DFT results

At the DD-PBE0 level, a single O2 molecule in an interstitial position in low-density (5.53 g/cm³) amorphous InGaZnO4 (at a site beside a void where it rests at charge 0 as a triplet O2 molecule, with O bonded to no metal, and O bonded to no metal) (remark: a learned potential made the glass; not checked against measurements, and a related check on crystals missed; one site in one model; includes a lasting rearrangement of the glass) shows an effective correlation energy U of -0.01 eV.